Calculated properties

amorphous multicomponent oxide with In, Ga and Zn cations in a mole ratio of 5:1:3, Zn atom (bonded to 4 O; 3.58 Å from the defect) at an O vacancy (charge +2; the missing O was bonded to 1 In, 1 Ga and 2 Zn; nearest metals Zn at 2.0 Å, Zn at 2.3 Å, In at 2.6 Å, Ga at 2.9 Å and Ga at 3.2 Å)
functional: HSE06 on r2SCAN geometries
remark: such values missed their lab check; a learned potential made the glass; includes a lasting rearrangement of the glass
zinc-67 quadrupolar coupling C_Q: 16.9 MHz

am-InGaZnO4, Zn atom (bonded to 4 O; 3.15 Å from the defect) at interstitial H (charge -1; as H on metal; nearest metals Zn at 1.7 Å, Zn at 1.8 Å, Ga at 3.0 Å, Ga at 3.0 Å and Zn at 3.2 Å)
functional: LAK on r2SCAN geometries
remark: such values missed their lab check; a learned potential made the glass; usually not the lowest form at this charge
zinc-67 quadrupolar coupling C_Q: 16.0 MHz

amorphous multicomponent oxide with In, Ga and Zn cations in a mole ratio of 2:2:1, Zn atom (bonded to 5 O at 1.89 to 2.29 Å), defect-free, melt-quenched sample 4
functional: HSE06 on r2SCAN geometries
remark: such values missed their lab check; a learned potential made the glass; the sign means little, as η is near 1
zinc-67 quadrupolar coupling C_Q: 24.1 MHz

amorphous multicomponent oxide with In, Ga and Zn cations in a mole ratio of 1:1:2, Zn atom (bonded to 4 O; 2.85 Å from the defect) at an O vacancy holding one H (charge +1; as H on metal; the missing O was bonded to 1 In and 2 Zn; nearest metals Zn at 1.8 Å, Zn at 1.9 Å, In at 2.8 Å, Zn at 2.8 Å and Zn at 3.3 Å)
functional: LAK on r2SCAN geometries
remark: such values missed their lab check; a learned potential made the glass
zinc-67 quadrupolar coupling C_Q: -11.0 MHz

amorphous multicomponent oxide with In, Ga and Zn cations in a mole ratio of 4:2:3, Zn atom (bonded to 4 O; 3.65 Å from the defect) at an O vacancy (charge +2; the missing O was bonded to 2 In, 1 Ga and 1 Zn; nearest metals In at 2.0 Å, Zn at 2.3 Å, Ga at 2.3 Å, In at 2.7 Å and In at 3.4 Å)
functional: LAK on r2SCAN geometries
remark: such values missed their lab check; a learned potential made the glass; the structure isn't a minimum in HSE06
zinc-67 quadrupolar coupling C_Q: 30.8 MHz

amorphous multicomponent oxide with In, Ga and Zn cations in a mole ratio of 1:3:6, Zn atom (bonded to 4 O; to 5 O without the defect; 2.11 Å from the defect) at an O vacancy holding two H (charge +2; as one H on metal and a hydroxyl; the missing O was bonded to 1 Ga and 3 Zn; nearest metals Ga at 1.8 Å, Zn at 2.1 Å, Zn at 2.3 Å, Zn at 2.8 Å and Zn at 3.3 Å)
functional: HSE06 on r2SCAN geometries
remark: such values missed their lab check; a learned potential made the glass; the structure isn't a minimum in HSE06
zinc-67 quadrupolar coupling C_Q: 27.4 MHz

amorphous In-Zn-O with In:Zn = 1:3, Zn atom (bonded to 4 O at 1.95 to 2.00 Å), defect-free, melt-quenched sample 2
functional: r²SCAN
remark: such values missed their lab check; a learned potential made the glass
zinc-67 quadrupolar coupling C_Q: -12.6 MHz
EFG asymmetry parameter η: 0.26

amorphous Ga-Zn-O with Ga:Zn = 1:2, Zn atom (bonded to 4 O; 3.94 Å from the defect) at interstitial H (charge -1; as a hydroxyl; nearest metals Zn at 2.4 Å, Ga at 2.5 Å, Zn at 2.5 Å, Zn at 2.5 Å and Ga at 3.0 Å)
functional: HSE06 on r2SCAN geometries
remark: such values missed their lab check; a learned potential made the glass; metals trap two of the electrons, and in HSE06 such forms are almost never as stable as charge +1; the sign means little, as η is near 1
zinc-67 quadrupolar coupling C_Q: -25.8 MHz

amorphous In-Zn oxide (In:Zn = 1:1), Zn atom (bonded to 3 O; to 4 O without the defect; 2.52 Å from the defect) at interstitial H (charge -1; as a hydroxyl; nearest metals Zn at 2.5 Å, Zn at 2.5 Å, Zn at 2.6 Å, In at 2.6 Å and In at 2.6 Å)
functional: r²SCAN
remark: such values missed their lab check; a learned potential made the glass; metals trap two of the electrons, and in HSE06 such forms are almost never as stable as charge +1
zinc-67 quadrupolar coupling C_Q: 46.3 MHz
EFG asymmetry parameter η: 0.62

amorphous multicomponent oxide with In, Ga and Zn cations in a mole ratio of 1:1:4, Zn atom (bonded to 4 O at 1.91 to 2.00 Å), defect-free, melt-quenched sample 1
functional: r2SCAN with semicore states
remark: such values missed their lab check; a learned potential made the glass
zinc-67 quadrupolar coupling C_Q: -14.0 MHz

amorphous Ga-Zn oxide (Ga:Zn = 2:1), Zn atom (bonded to 4 O; 3.70 Å from the defect) at interstitial H (charge -1; as H on metal; nearest metals Ga at 1.6 Å, Ga at 2.1 Å, Ga at 2.9 Å, Zn at 3.1 Å and Zn at 3.2 Å)
functional: HSE06 on r2SCAN geometries
remark: such values missed their lab check; a learned potential made the glass; usually not the lowest form at this charge; includes a lasting rearrangement of the glass
zinc-67 quadrupolar coupling C_Q: -25.0 MHz

amorphous Ga-Zn-O with Ga:Zn = 5:1, Zn atom (bonded to 4 O; 2.44 Å from the defect) at interstitial H (charge +1; as a hydroxyl; nearest metals Zn at 2.4 Å, Ga at 2.6 Å, Ga at 2.6 Å, Zn at 2.8 Å and Zn at 2.8 Å)
functional: LAK on r2SCAN geometries
remark: such values missed their lab check; a learned potential made the glass
zinc-67 quadrupolar coupling C_Q: 33.6 MHz

amorphous multicomponent oxide with In, Ga and Zn cations in a mole ratio of 1:3:2, Zn atom (bonded to 4 O; 3.70 Å from the defect) at an O vacancy holding one H (charge +1; as H on metal; the missing O was bonded to 1 In, 1 Ga and 1 Zn; nearest metals Zn at 1.7 Å, Ga at 2.0 Å, In at 2.6 Å, Ga at 3.1 Å and Ga at 3.2 Å)
functional: HSE06 on r2SCAN geometries
remark: such values missed their lab check; a learned potential made the glass
zinc-67 quadrupolar coupling C_Q: 18.2 MHz

amorphous multicomponent oxide with In, Ga and Zn cations in a mole ratio of 5:1:6, Zn atom (bonded to 5 O at 1.96 to 2.40 Å), defect-free, melt-quenched sample 1
functional: HSE06 on r2SCAN geometries
remark: such values missed their lab check; a learned potential made the glass
zinc-67 quadrupolar coupling C_Q: -17.4 MHz

amorphous In-Ga-Zn oxide (In:Ga:Zn = 2:1:2), Zn atom (bonded to 4 O; 3.77 Å from the defect) at interstitial H (charge -1; as H on metal; nearest metals Zn at 1.7 Å, In at 1.8 Å, In at 2.4 Å, In at 3.1 Å and Zn at 3.6 Å)
functional: LAK on r2SCAN geometries
remark: such values missed their lab check; a learned potential made the glass; usually not the lowest form at this charge
zinc-67 quadrupolar coupling C_Q: -24.5 MHz